Computed values

Ga2AlN3 (P63mc), +2.25% shear deformation between [0001] and [11-20]; DFT-PBEsol; electron effective mass m*: 0.21 mₑ